Formula, Symmetry, Case, Method, Remark, Result
C-type Y2O3, -, "native O interstitial paired with a native O interstitial, charge -2, C1 symmetry, local vibrational mode: the 2nd highest of 4", DFT-r2SCAN, "its lab check passed, but had no case like this; may lie within the host's longitudinal optical band", ¹⁶O → ¹⁸O isotope shift of the harmonic frequency (both defect O atoms substituted) -5.3 cm-1; isotopic shift in harmonic frequency on substituting ¹⁸O for ¹⁶O at a site 2.59 Å from the defect's O -8.9 cm-1
diamond-cubic Ge, Fd-3m, "substitutional B impurity paired with a substitutional Bi impurity, at the measured lattice, charge 0, C3v symmetry, local vibrational mode: the 2nd highest of 2", DFT-r2SCAN, -, Δω_harm (¹¹B→¹⁰B at defect B) 21.4 cm-1